InAlP₂:Mg (P-4m2, [Mg] = 3.4×10²⁰ cm⁻³, 3.12% of In sites), ordered alloy, periodic array of neutral dopants, at the undoped r2SCAN lattice | DFT-r2SCAN (remark: not checked against measurements) | direction-averaged linear strain of the lattice at zero stress -0.031 % | strain along the c axis if the cell were allowed to relax 0.189 % | strain normal to the c axis if the cell were allowed to relax -0.140 % | relative change in lattice parameter per unit dopant concentration -0.90 Å^3 | calculated band gap change due to dopant-induced lattice strain alone -0.013 eV